DFT results

amorphous multicomponent oxide with In, Ga and Zn cations in a mole ratio of 1:1:2, Zn atom (bonded to 4 O at 1.93 to 1.99 Å), defect-free quenched configuration #7 by HSE06 on r2SCAN geometries (remark: such values missed their lab check; a learned potential made the glass) → quadrupole coupling C_Q of ⁶⁷Zn 30.1 MHz
non-crystalline Ga2O3, O atom (bonded to 3 Ga; 2.82 Å from the defect) at an O vacancy holding one H (charge +1; as H on metal; the missing O was bonded to 3 Ga; nearest metals Ga at 1.7 Å, Ga at 1.9 Å, Ga at 2.8 Å, Ga at 2.9 Å and Ga at 3.2 Å) by r2SCAN (remark: such values missed their lab check; a learned potential made the glass) → quadrupole coupling C_Q of ¹⁷O 4.13 MHz, field-gradient asymmetry η 0.17
silicon (Si), Se_Si–B_Si pair, charge 0, spin 1/2, about Cs symmetry, nucleus: B with 3 Si at 2.07 Å and 1 Se at 2.38 Å, part of the defect, 4.1 Å from the atom with the most spin by r2SCAN on HSE06 geometries (remark: probably depends on the cell's size) → quadrupole coupling eQVzz/h of ¹¹B 2.80 MHz, net spin on the atom (in its Voronoi cell) 0.093 electrons
baddeleyite-type hafnia, N_i–Nb_Hf pair, charge -1, spin 1/2, about C1 symmetry, nucleus: O with 1 N at 1.43 Å, 1 Nb at 2.00 Å and 3 Hf at 2.44 to 2.86 Å, part of the defect, 2.0 Å from the atom with the most spin by HSE06 (remark: this charge is never the stable one) → isotropic ¹⁷O hyperfine coupling a 1.06 MHz, axial ¹⁷O hyperfine coupling b (A∥ = a + 2b) 2.56 MHz, quadrupole coupling eQVzz/h of ¹⁷O -11.7 MHz, field-gradient asymmetry η 0.36, net spin on the atom (in its Voronoi cell) -0.005 electrons, net p spin on the atom (in its PAW sphere) -0.013 electrons